DFT results

Crystal  System  Functional  Remark  Saddle-point energy with respect to the gaseous reactant [eV]
HCOOH(ads) → HCO(ads) + OH(ads) on I-covered Mo(110), initial I coverage 5.3 atoms nm⁻²  1.12 nm² cell  r²SCAN+rVV10//rev-vdW-DF2  the same calculation in rev-vdW-DF2 missed its lab check on clean surfaces' barriers; the layer rearranges into a higher form than its reference, and a lower one may exist; any barrier to entering the layer is left out  -0.78